Simulation summary

Zn segregant at the Ta-terminated Mo(110)/WC-type TaN(0001) coincidence interface, one solute atom per 1.05 nm², matched at 15:14 surface cells, rotated by 0.4°, TaN strained by 1.4% and -0.7% | DFT-r2SCAN (remark: this method missed its lab check; an idealized interface, with no sites tried inside the TaN; the host has moments that may be an artifact) | Rice-Wang change in the work of separation per solute atom (negative if embrittling) (solute on the TaN fracture surface) -0.83 eV | change in the work of separation per area (solute on the TaN fracture surface) -0.13 J/m²
In at the coincidence interface of Cu(111) with Ti(0001), one solute atom per 0.66 nm², matched at 4:3 surface cells, rotated by 30°, Ti strained by -0.6% and -0.6% | DFT-r2SCAN (remark: this method missed its lab check; an idealized interface, with no sites tried inside the Ti; the conductor would break within itself first) | Rice-Wang change in the work of separation per solute atom (negative if embrittling) (solute on the Cu fracture surface) -1.13 eV | change in the work of separation per area (solute on the Cu fracture surface) -0.27 J/m²
Cu_Si substitutional defect at the (114) symmetric [11̄0]-tilt grain boundary in C11b MoSi₂, one solute atom per 0.81 nm² | DFT-PBEsol (remark: not checked against measurements; the fracture surfaces are metastable) | Rice-Wang change in the work of separation per solute atom (negative if embrittling) (solute left where the cleavage finds it) 0.64 eV
bromine at the Σ5 (210)[001] symmetric tilt grain boundary in bcc molybdenum, one solute atom per 0.89 nm² | RPBE (remark: only its sign in r2SCAN was checked against measurements) | Rice-Wang change in the work of separation per solute atom (negative if embrittling) (solute at its most stable site on either fracture surface) -4.63 eV
Ta at the Σ17 (410)[001] symmetric tilt grain boundary in fcc Cu, one solute atom per 0.79 nm² | DFT-r2SCAN (remark: only its sign was checked against measurements) | Rice-Wang change in the work of separation per solute atom (negative if embrittling) (solute at its most stable site on either fracture surface) 0.68 eV | change in the work of separation per area (solute at its most stable site on either fracture surface) 0.14 J/m²
Mn impurity at the hcp-Ru Σ13(314̄0)[0001] STGB, one solute atom per 0.83 nm² | DFT-r2SCAN (remark: only its sign was checked against measurements; the host has moments that may be an artifact) | Rice-Wang change in the work of separation per solute atom (negative if embrittling) (solute left where the cleavage finds it) -0.46 eV | change in the work of separation per area (solute left where the cleavage finds it) -0.09 J/m²
interstitial N at the coincidence interface of Si-terminated NiSi2(111) with N-terminated TiN(111), one solute atom per 0.88 nm², matched at 7:12 surface cells, rotated by 10.9°, TiN strained by -2.8% and -2.8% | DFT-r2SCAN (remark: this method missed its lab check; an idealized interface, with no sites tried inside the TiN; the fracture surfaces are metastable; the conductor would break within itself first) | Rice-Wang change in the work of separation per solute atom (negative if embrittling) (solute on the TiN fracture surface) 0.75 eV | change in the work of separation per area (solute on the TiN fracture surface) 0.14 J/m²
W at the Σ9 symmetric tilt grain boundary with [11̄0] tilt axis and (114) habit plane in fcc Ir, one solute atom per 1.25 nm² | RPBE (remark: only its sign in r2SCAN was checked against measurements; the parted cell's thin grains changed as it relaxed) | Rice-Wang change in the work of separation per solute atom (negative if embrittling) (solute at its most stable site on either fracture surface) -0.05 eV
Cu in place of Si at the Σ9 (CSL) (221)[11̄0] symmetric tilt GB of fluorite CoSi₂, one solute atom per 1.27 nm² | DFT-r2SCAN (remark: not checked against measurements) | Rice-Wang change in the work of separation per solute atom (negative if embrittling) (solute left where the cleavage finds it) 0.18 eV | change in the work of separation per area (solute left where the cleavage finds it) 0.02 J/m² | free-surface segregation energy from a substitutional site in bulk CoSi2 (negative if bound) (solute left where the cleavage finds it) -0.43 eV
Se at the coincidence interface of Cu(111) with N-terminated TiN(111), one solute atom per 0.66 nm², matched at 4:3 surface cells, rotated by 30°, TiN strained by -2.4% and -2.4% | DFT-r2SCAN (remark: this method missed its lab check; an idealized interface, with no sites tried inside the TiN) | Rice-Wang change in the work of separation per solute atom (negative if embrittling) (solute on the TiN fracture surface) -0.53 eV | change in the work of separation per area (solute on the TiN fracture surface) -0.13 J/m²
Ti_Si substitutional defect at the Σ11 (113) symmetric [11̄0]-tilt grain boundary in fluorite NiSi₂, one solute atom per 0.72 nm² | DFT-PBEsol (remark: not checked against measurements; the cut leaves faces that lie above the crystal's plain ones) | Rice-Wang change in the work of separation per solute atom (negative if embrittling) (solute at its most stable site on either fracture surface) 1.02 eV
Sb at the coincidence interface of Mo(110) with β-Si3N4(0001), one solute atom per 1.05 nm², matched at 15:2 surface cells, rotated by 19.5°, Si3N4 strained by 3.6% and 1.5% | DFT-r2SCAN (remark: this method missed its lab check; an idealized interface, with no sites tried inside the Si3N4; the fracture surfaces are metastable) | Rice-Wang change in the work of separation per solute atom (negative if embrittling) (solute on the Mo fracture surface) -1.39 eV | change in the work of separation per area (solute on the Mo fracture surface) -0.21 J/m²
substitutional Ti on Ni sites at the (111) twin boundary of MnP-type NiSi, one solute atom per 1.14 nm² | RPBE (remark: not checked against measurements; may depend strongly on the coverage; the cut leaves faces that lie above the crystal's plain ones) | Rice-Wang change in the work of separation per solute atom (negative if embrittling) (solute at its most stable site on either fracture surface) -0.23 eV
Si at the coherent Cu(111)–2 ML h-BN interface, one solute atom per 0.66 nm², matched at 1:1 surface cells, rotated by 0°, BN strained by 0.7% and 0.7% | rev-vdW-DF2 (remark: the same calculation in r2SCAN missed its lab check; an idealized interface, with no sites tried inside the BN) | Rice-Wang change in the work of separation per solute atom (negative if embrittling) (solute on the Cu fracture surface) -0.01 eV
Sn segregant at the Ti-terminated Ir(111)/TiN(111) coincidence interface, one solute atom per 1.02 nm², matched at 16:13 surface cells, rotated by 13.9°, TiN strained by 0.8% and 0.8% | DFT-r2SCAN (remark: this method missed its lab check; an idealized interface, with no sites tried inside the TiN; the conductor would break within itself first) | Rice-Wang change in the work of separation per solute atom (negative if embrittling) (solute on the TiN fracture surface) -1.13 eV | change in the work of separation per area (solute on the TiN fracture surface) -0.18 J/m²
Ta solute at the Cu(111)∥BLG coincidence-lattice interface, one solute atom per 0.66 nm², matched at 12:13 surface cells, rotated by 16.1°, graphene strained by -1.5% and -1.5% | RPBE+D4 (remark: the same calculation in r2SCAN missed its lab check; an idealized interface, with no sites tried inside the graphene) | Rice-Wang change in the work of separation per solute atom (negative if embrittling) (solute on the Cu fracture surface) 0.08 eV
W incorporated on an interfacial Al lattice site in a commensurate NiAl(110)/Ru(0001) heterostructure, one solute atom per 0.93 nm², matched at 8:15 surface cells, rotated by 30°, Ru strained by -0.2% and -2.2% | DFT-PBEsol (remark: the same calculation in r2SCAN missed its lab check; an idealized interface, with no sites tried inside the Ru; the conductor would break within itself first) | Rice-Wang change in the work of separation per solute atom (negative if embrittling) (solute on the Ru fracture surface) 2.65 eV
Cl-substituted Si site at the tetragonal MoSi₂(110)–bcc Ta(110) coincidence-lattice interface, one solute atom per 1.06 nm², matched at 3:7 surface cells, rotated by 24.7°, Ta strained by 1.4% and -3.1% | DFT-PBEsol (remark: the same calculation in r2SCAN missed its lab check; an idealized interface, with no sites tried inside the Ta; the conductor would break within itself first) | Rice-Wang change in the work of separation per solute atom (negative if embrittling) (solute on the MoSi2 fracture surface) -2.98 eV
Hf at the Σ5 (001) twist GB in fcc Rh, one solute atom per 0.72 nm² | DFT-PBEsol (remark: only its sign in r2SCAN was checked against measurements) | Rice-Wang change in the work of separation per solute atom (negative if embrittling) (solute at its most stable site on either fracture surface) 0.20 eV
interstitial H at the coincidence interface of C54 TiSi2(001) with N-terminated wurtzite AlN(000-1), one solute atom per 0.79 nm², matched at 4:9 surface cells, rotated by 0.1°, AlN strained by 2.5% and 1.9%, with a the shortest axis and c the longest | RPBE (remark: the same calculation in r2SCAN missed its lab check; an idealized interface, with no sites tried inside the AlN; on the faces it's nearly two separate defects; the conductor would break within itself first; the fracture surfaces are metastable) | Rice-Wang change in the work of separation per solute atom (negative if embrittling) (solute on the TiSi2 fracture surface) -0.89 eV
Co segregated to the Rh(111)/Ru(0001) coherent interface, one solute atom per 0.75 nm², matched at 1:1 surface cells, rotated by 0°, Ru strained by -0.6% and -0.6% | DFT-PBEsol (remark: the same calculation in r2SCAN missed its lab check; an idealized interface, with no sites tried inside the Ru; the conductor would break within itself first) | Rice-Wang change in the work of separation per solute atom (negative if embrittling) (solute on the Rh fracture surface) -0.18 eV
La at the coincidence interface of Cu(111) with bcc Ta(110), one solute atom per 0.78 nm², matched at 14:10 surface cells, rotated by 10.2°, Ta strained by 3.1% and -2.7% | RPBE (remark: the same calculation in r2SCAN missed its lab check; an idealized interface, with no sites tried inside the Ta; the conductor would break within itself first) | Rice-Wang change in the work of separation per solute atom (negative if embrittling) (solute on the Ta fracture surface) -1.37 eV
interstitial F at the coincidence interface of tetragonal MoSi2(110) with two sheets of graphene, one solute atom per 0.71 nm², matched at 4:13 surface cells, rotated by 13.9°, graphene strained by 2.1% and 1.8% | r2SCAN+rVV10 (remark: the same calculation in r2SCAN missed its lab check; an idealized interface, with no sites tried inside the graphene) | Rice-Wang change in the work of separation per solute atom (negative if embrittling) (solute on the MoSi2 fracture surface) -0.69 eV | change in the work of separation per area (solute on the MoSi2 fracture surface) -0.16 J/m²
Al substituting for Ti at the Σ5 (310)[001] symmetric tilt grain boundary in rock-salt TiN, one solute atom per 0.57 nm² | RPBE (remark: not checked against measurements) | Rice-Wang change in the work of separation per solute atom (negative if embrittling) (solute at its most stable site on either fracture surface) 0.06 eV